Calculated properties

r2SCAN+rVV10 gives monoclinic Bi2Sn6Ba (C2/m) a ρ × λ (worst axis) of 58.3 ×10⁻¹⁶ Ω m².
r2SCAN predicts that orthorhombic Ga4Pt2YGd (Amm2) has a ρ × λ (worst axis) of 22.2 ×10⁻¹⁶ Ω m².